DFT results

compound; theory; remark; r(Pt–N) for the bond formed in the first product [Å]; Pt–N Mayer bond order in the first product (new bond); q_Hirshfeld(Pt) in product 1 [e]
gas-phase protolysis Pt(MeCp)(CH3)(NH2)2 + NH3 → Pt(MeCp)(NH2)3 + CH4; ωB97X-D3(BJ); a ground state's spin is unsure; 2.01; 0.87; 0.58